Calculated properties

| compound | case | method | remark | result |
|---|---|---|---|---|
| V_N near the interfaces of Si₃N₄ on polar-terminated Al₀.₂₅Ga₀.₇₅N | 1.4 Å into the amorphous Si3N4 from interface 2, the N face, (000-1), of Al0.25Ga0.75N against Si3N4, total charge +1, reaction: the N vacancy + H2 → 2 H on its cations | HSE06 + transition-state theory with a kT/h prefactor | one path at one site in one model; the bonds that change differ from those named; the reactants have a lower arrangement; not checked against measurements | log10 of the zero-point-energy-corrected forward reaction frequency in Hz (s⁻¹) at 125 °C 3.1; log10 of the zero-point-energy-corrected forward reaction frequency in Hz (s⁻¹) at 400 °C 7.4 |
| an O vacancy near the interface of SiO2 on Si(001) (model 2) | 1.4 Å into the Si from interface 1, total charge 0, reaction: Si-Si + HCl → Si-Cl + H-Si | r2SCAN+rVV10 + transition-state theory with a kT/h prefactor | one path at one site in one model; may include a change elsewhere in the stack; not checked against measurements | log10 of the zero-point-energy-corrected forward reaction frequency in Hz (s⁻¹) at 125 °C -2.3; log10 of the zero-point-energy-corrected forward reaction frequency in Hz (s⁻¹) at 400 °C 4.1; base-10 logarithm of the reverse rate constant (s⁻¹) including zero-point energy at 125 °C -2.7; base-10 logarithm of the reverse rate constant (s⁻¹) including zero-point energy at 400 °C 3.9 |
| a Si dangling bond (backed by two Si and one Ge) near the interface of HfO2/SiO2 on Si0.75Ge0.25(001) strained to Si | 0.4 Å into the Si0.75Ge0.25 from interface 1, the upper (001) face of Si0.75Ge0.25 against SiO2, total charge 0, reaction: Si-H + H′2 → Si-H′ + HH′ | r2SCAN + transition-state theory with a kT/h prefactor | one path at one site in one model; more than one step, with one saddle converged; the same calculation in HSE06 missed its lab check | log10 of the zero-point-energy-corrected forward reaction frequency in Hz (s⁻¹) at 125 °C -20.6; log10 of the zero-point-energy-corrected forward reaction frequency in Hz (s⁻¹) at 400 °C -6.7; base-10 logarithm of the reverse rate constant (s⁻¹) including zero-point energy at 125 °C -16.9; base-10 logarithm of the reverse rate constant (s⁻¹) including zero-point energy at 400 °C -4.5 |
| an O vacancy near the interface of amorphous La2O3 on amorphous HfO2 | 0.5 Å into the amorphous La2O3 from interface 1, total charge +2, reaction: among the atoms of H in the O vacancy + H on a nearby anion, a step that breaks La-O, La-O, La-O, La-O, La-H, Hf-O, Hf-H and O-H and forms La-H, La-O, La-O, La-O, La-H, La-H, O-H, Hf-O and Hf-H | HISS + transition-state theory with a kT/h prefactor | one path at one site in one model; a more direct path may be much lower; may include a change elsewhere in the stack; the reactants have a lower arrangement; not checked against measurements | log10 of the zero-point-energy-corrected forward reaction frequency in Hz (s⁻¹) at 125 °C 0.0; log10 of the zero-point-energy-corrected forward reaction frequency in Hz (s⁻¹) at 400 °C 5.5 |
| O monovacancy near the interface of SnO(001) capped with amorphous Al₂O₃ | 2.7 Å into the SnO from interface 1, total charge 0, reaction: the O vacancy + H2 → 2 H on its cations | RPBE + transition-state theory with a kT/h prefactor | one path at one site in one model; not checked against measurements | log10 of the zero-point-energy-corrected forward reaction frequency in Hz (s⁻¹) at 125 °C 0.8; log10 of the zero-point-energy-corrected forward reaction frequency in Hz (s⁻¹) at 400 °C 6.0; base-10 logarithm of the reverse rate constant (s⁻¹) including zero-point energy at 125 °C 3.1; base-10 logarithm of the reverse rate constant (s⁻¹) including zero-point energy at 400 °C 7.4 |
| a Ge dangling bond (backed by three Ge) near the interface of HfO2 on Ge(001) | 0.6 Å into the Ge from interface 1, the upper (001) face of Ge against HfO2, total charge 0, reaction: Ge-H → bare Ge + H in a nearby bond | r2SCAN + transition-state theory with a kT/h prefactor | one path at one site in one model; a route with other bond changes is lower; not checked against measurements | log10 of the zero-point-energy-corrected forward reaction frequency in Hz (s⁻¹) at 125 °C -9.4; log10 of the zero-point-energy-corrected forward reaction frequency in Hz (s⁻¹) at 400 °C -0.1; base-10 logarithm of the reverse rate constant (s⁻¹) including zero-point energy at 125 °C 4.8; base-10 logarithm of the reverse rate constant (s⁻¹) including zero-point energy at 400 °C 8.3 |
| SiO₂ on Si₀.₇₅Ge₀.₂₅(110) strained to the silicon lattice | Si dangling bond (backed by three Si, a centre of the Pb family) near the interface, 0.7 Å into the Si0.75Ge0.25 from interface 2, total charge -1, reaction: Si-H → H in one of that atom's back bonds | HSE06 + transition-state theory with a kT/h prefactor | one path at one site in one model; a carrier stays in the bands, so the reacting atoms have another charge; this method missed its lab check | log10 of the zero-point-energy-corrected forward reaction frequency in Hz (s⁻¹) at 125 °C -12.0; log10 of the zero-point-energy-corrected forward reaction frequency in Hz (s⁻¹) at 400 °C -1.6 |
| Si dangling bond back-bonded to two C and one O near the SiO₂/3C-SiC(001) interface | 0.8 Å into the 3C-SiC from interface 1, total charge 0, reaction: Si• + HF → Si-F + H | r2SCAN + transition-state theory with a kT/h prefactor | one path at one site in one model; the released atom ends up bonded, not free; not checked against measurements | log10 of the zero-point-energy-corrected forward reaction frequency in Hz (s⁻¹) at 125 °C -5.2; log10 of the zero-point-energy-corrected forward reaction frequency in Hz (s⁻¹) at 400 °C 2.4 |
| O dangling bond (backed by two Al) near the interface of amorphous Al₂O₃ on monolayer WSe₂ | 1.3 Å into the amorphous Al2O3 from interface 1, total charge 0, reaction: O-H + H′2 → O-H′ + HH′ | HISS + transition-state theory with a kT/h prefactor | one path at one site in one model; not checked against measurements | log10 of the zero-point-energy-corrected forward reaction frequency in Hz (s⁻¹) at 125 °C 2.0; log10 of the zero-point-energy-corrected forward reaction frequency in Hz (s⁻¹) at 400 °C 6.7; base-10 logarithm of the reverse rate constant (s⁻¹) including zero-point energy at 125 °C 2.0; base-10 logarithm of the reverse rate constant (s⁻¹) including zero-point energy at 400 °C 6.7 |
| an In dangling bond (backed by two P and one O) near the interface of Al2O3 on In-terminated InP(001) | 0.5 Å into the InP from interface 1, the upper cation-terminated (001) face of InP against Al2O3, total charge 0, reaction: In-H → bare In + H in a nearby bond | HISS + transition-state theory with a kT/h prefactor | one path at one site in one model; the bonds that change differ from those named; not checked against measurements | log10 of the zero-point-energy-corrected forward reaction frequency in Hz (s⁻¹) at 125 °C -6.8; log10 of the zero-point-energy-corrected forward reaction frequency in Hz (s⁻¹) at 400 °C 1.5; base-10 logarithm of the reverse rate constant (s⁻¹) including zero-point energy at 125 °C 5.2; base-10 logarithm of the reverse rate constant (s⁻¹) including zero-point energy at 400 °C 8.6 |
| O vacancy near the interface of HfO2/SiO2 on Si(001) (model 2) | 0.5 Å into the Si from interface 1, the upper (001) face of Si against SiO2, total charge 0, reaction: Si-Si + H2O → Si-OH + H-Si | r2SCAN+rVV10 + transition-state theory with a kT/h prefactor | one path at one site in one model; not checked against measurements | log10 of the zero-point-energy-corrected forward reaction frequency in Hz (s⁻¹) at 125 °C -3.9; log10 of the zero-point-energy-corrected forward reaction frequency in Hz (s⁻¹) at 400 °C 3.2; base-10 logarithm of the reverse rate constant (s⁻¹) including zero-point energy at 125 °C -8.1; base-10 logarithm of the reverse rate constant (s⁻¹) including zero-point energy at 400 °C 0.7 |
| near-interface Si dangling bond with three Si back-bonds at Al₂O₃/Si(001) | 0.5 Å into the Si from interface 2, the lower (001) face of Si against Al2O3, total charge 0, reaction: among the atoms of Si-Cl + H2O, a step that breaks Si-Cl, Al-O and O-H and forms Si-O, Al-Cl and O-H | r2SCAN + transition-state theory with a kT/h prefactor | one path at one site in one model; a more direct path may be much lower; not checked against measurements | log10 of the zero-point-energy-corrected forward reaction frequency in Hz (s⁻¹) at 125 °C 6.8; log10 of the zero-point-energy-corrected forward reaction frequency in Hz (s⁻¹) at 400 °C 9.5 |
| normal Si-O bond in the near-interface region of the Si₄O₅N₂/Si(001) stack | 1.4 Å into the amorphous Si4O5N2 from interface 1, total charge 0, reaction: among the atoms of Si-O + H2, a step that breaks H-H and forms Si-H and O-H | r2SCAN + transition-state theory with a kT/h prefactor | one path at one site in one model; a more direct path may be much lower; not checked against measurements | log10 of the zero-point-energy-corrected forward reaction frequency in Hz (s⁻¹) at 125 °C -23.5; log10 of the zero-point-energy-corrected forward reaction frequency in Hz (s⁻¹) at 400 °C -8.4 |
| Ge_2Si≡Ge• defect near the interface of SiO₂ on unstrained Si₀.₂₅Ge₀.₇₅(001) | 0.5 Å into the Si0.25Ge0.75 from interface 2, total charge 0, reaction: Ge-H → bare Ge + H in a nearby bond | HSE06 + transition-state theory with a kT/h prefactor | one path at one site in one model; more than one step, with one saddle converged; this method missed its lab check | log10 of the zero-point-energy-corrected forward reaction frequency in Hz (s⁻¹) at 125 °C -13.1; log10 of the zero-point-energy-corrected forward reaction frequency in Hz (s⁻¹) at 400 °C -2.3; base-10 logarithm of the reverse rate constant (s⁻¹) including zero-point energy at 125 °C 4.4; base-10 logarithm of the reverse rate constant (s⁻¹) including zero-point energy at 400 °C 8.1 |
| As dangling bond (back-bonds to one As, one Ga and one In) near Al₂O₃ on In₀.₅Ga₀.₅As(001) with an As-terminated surface | 1.3 Å into the In0.5Ga0.5As from interface 1, the upper As-terminated (001) face of In0.5Ga0.5As against Al2O3, total charge 0, reaction: As-H → bare As + H on a nearby anion | HISS + transition-state theory with a kT/h prefactor | one path at one site in one model; not checked against measurements | log10 of the zero-point-energy-corrected forward reaction frequency in Hz (s⁻¹) at 125 °C -14.1; log10 of the zero-point-energy-corrected forward reaction frequency in Hz (s⁻¹) at 400 °C -2.8 |
| Ge dangling bond backed by two O and one Ge near the GeO₂/Ge(001) interface (model 2) | 1.1 Å into the amorphous GeO2 from interface 1, total charge 0, reaction: Ge-H → bare Ge + H on a nearby anion | HISS + transition-state theory with a kT/h prefactor | one path at one site in one model; an end point may not be fully relaxed; not checked against measurements | log10 of the zero-point-energy-corrected forward reaction frequency in Hz (s⁻¹) at 125 °C -3.2; log10 of the zero-point-energy-corrected forward reaction frequency in Hz (s⁻¹) at 400 °C 3.6 |
| regular (non-defect) O atom near the HfO₂-on-Si(001) interface | 0.0 Å into the Si from interface 1, the upper (001) face of Si against HfO2, total charge +1, reaction: H in a bond of the channel → H on the interface's O | HISS + transition-state theory with a kT/h prefactor | one path at one site in one model; an end point may not be fully relaxed; the path dips below its start; not checked against measurements | log10 of the zero-point-energy-corrected forward reaction frequency in Hz (s⁻¹) at 125 °C -9.4; log10 of the zero-point-energy-corrected forward reaction frequency in Hz (s⁻¹) at 400 °C -0.1 |
| near-interface Si-O bond (regular, non-defective) in the SiO₂/Si₀.₅Ge₀.₅(001) stack, Si₀.₅Ge₀.₅ strained to Si | 0.6 Å into the Si0.5Ge0.5 from interface 1, total charge 0, reaction: Si-O + H2O → Si-OH + H-O | r2SCAN+rVV10 + transition-state theory with a kT/h prefactor | one path at one site in one model; not checked against measurements | log10 of the zero-point-energy-corrected forward reaction frequency in Hz (s⁻¹) at 125 °C -5.8; log10 of the zero-point-energy-corrected forward reaction frequency in Hz (s⁻¹) at 400 °C 2.1; base-10 logarithm of the reverse rate constant (s⁻¹) including zero-point energy at 125 °C 7.6; base-10 logarithm of the reverse rate constant (s⁻¹) including zero-point energy at 400 °C 10.0 |
| Si dangling bond backed by two Si and one Ge near the interface of the HfO₂/SiO₂ stack on Si₀.₅Ge₀.₅(001) strained to Si | 0.6 Å into the Si0.5Ge0.5 from interface 4, the lower (001) face of Si0.5Ge0.5 against SiO2, total charge +1, reaction: Si-H + H in a bond of the channel → bare Si + H2 | HSE06 + transition-state theory with a kT/h prefactor | one path at one site in one model; this method missed its lab check | log10 of the zero-point-energy-corrected forward reaction frequency in Hz (s⁻¹) at 125 °C 4.6; log10 of the zero-point-energy-corrected forward reaction frequency in Hz (s⁻¹) at 400 °C 8.3; base-10 logarithm of the reverse rate constant (s⁻¹) including zero-point energy at 125 °C 9.0; base-10 logarithm of the reverse rate constant (s⁻¹) including zero-point energy at 400 °C 10.8 |
| an O vacancy near the interface of amorphous SiO2 on monolayer MoS2 | 4.5 Å into the amorphous SiO2 from interface 1, total charge 0, reaction: Si-Si + H2O → Si-OH + H-Si | HSE06+D3(BJ) + transition-state theory with a kT/h prefactor | one path at one site in one model; may include a change elsewhere in the stack; the reactants have a lower arrangement; not checked against measurements | log10 of the zero-point-energy-corrected forward reaction frequency in Hz (s⁻¹) at 125 °C -13.4; log10 of the zero-point-energy-corrected forward reaction frequency in Hz (s⁻¹) at 400 °C -2.4 |
| Ga dangling bond back-bonded to three N atoms near the interface of SiO₂ on the polar faces of Al₀.₂₅Ga₀.₇₅N | 0.6 Å into the Al0.25Ga0.75N from interface 1, the metal face, (0001), of Al0.25Ga0.75N against SiO2, total charge 0, reaction: Ga• + H2O → Ga-OH + H | r2SCAN + transition-state theory with a kT/h prefactor | one path at one site in one model; the released atom ends up bonded, not free; more than one step, with one saddle converged; not checked against measurements | log10 of the zero-point-energy-corrected forward reaction frequency in Hz (s⁻¹) at 125 °C -5.3; log10 of the zero-point-energy-corrected forward reaction frequency in Hz (s⁻¹) at 400 °C 2.4 |
| V_O near the interfaces of SiO₂ on polar-terminated GaN | 3.0 Å into the amorphous SiO2 from interface 1, the Ga face, (0001), of GaN against SiO2, total charge 0, reaction: Si-Si + H2O → Si-OH + H-Si | r2SCAN + transition-state theory with a kT/h prefactor | one path at one site in one model; may include a change elsewhere in the stack; not checked against measurements | log10 of the zero-point-energy-corrected forward reaction frequency in Hz (s⁻¹) at 125 °C 2.3; log10 of the zero-point-energy-corrected forward reaction frequency in Hz (s⁻¹) at 400 °C 6.8; base-10 logarithm of the reverse rate constant (s⁻¹) including zero-point energy at 125 °C -8.8; base-10 logarithm of the reverse rate constant (s⁻¹) including zero-point energy at 400 °C 0.3 |
| near-interface V_O, monoclinic HfO₂(001) on amorphous SiO₂ | 6.0 Å into the amorphous SiO2 from interface 1, total charge 0, reaction: Si-Si + HCl → Si-Cl + H-Si | r2SCAN + transition-state theory with a kT/h prefactor | one path at one site in one model; the reactants have a lower arrangement; not checked against measurements | log10 of the zero-point-energy-corrected forward reaction frequency in Hz (s⁻¹) at 125 °C -1.1; log10 of the zero-point-energy-corrected forward reaction frequency in Hz (s⁻¹) at 400 °C 4.9 |
| C3≡Si• dangling bond near the Al₂O₃/4H-SiC(0001) interface | 0.9 Å into the 4H-SiC from interface 1, the Si face, (0001), of 4H-SiC against Al2O3, total charge 0, reaction: Si-H + H′2 → Si-H′ + HH′ | r2SCAN+rVV10 + transition-state theory with a kT/h prefactor | one path at one site in one model; the same calculation in HSE06 missed its lab check | log10 of the zero-point-energy-corrected forward reaction frequency in Hz (s⁻¹) at 125 °C -8.9; log10 of the zero-point-energy-corrected forward reaction frequency in Hz (s⁻¹) at 400 °C 0.2; base-10 logarithm of the reverse rate constant (s⁻¹) including zero-point energy at 125 °C -8.7; base-10 logarithm of the reverse rate constant (s⁻¹) including zero-point energy at 400 °C 0.4 |
| regular (non-defect) O atom near the interface of an amorphous SiO₂ overlayer on β-Ga₂O₃(2̄01) | 0.4 Å into the amorphous SiO2 from interface 1, total charge +1, reaction: O-H → H on another O, sought towards the channel's middle | HISS + transition-state theory with a kT/h prefactor | one path at one site in one model; the reactants have a lower arrangement; not checked against measurements | log10 of the zero-point-energy-corrected forward reaction frequency in Hz (s⁻¹) at 125 °C -1.1; log10 of the zero-point-energy-corrected forward reaction frequency in Hz (s⁻¹) at 400 °C 4.8 |
| missing O atom near the interface of amorphous La₂O₃ with amorphous SiO₂ | 6.1 Å into the amorphous La2O3 from interface 1, total charge +2, reaction: H in the O vacancy + H on a nearby anion → the vacancy + H2 | HSE06 + transition-state theory with a kT/h prefactor | one path at one site in one model; not checked against measurements | log10 of the zero-point-energy-corrected forward reaction frequency in Hz (s⁻¹) at 125 °C -1.9; log10 of the zero-point-energy-corrected forward reaction frequency in Hz (s⁻¹) at 400 °C 4.4 |